Computed values

## LiSrH2Br in P4/nmm
r2SCAN meta-GGA results
cell volume per atom: 19 Å³ per atom

## Th2As2O in P21/c
r2SCAN meta-GGA results
E_f: -2.2 eV/atom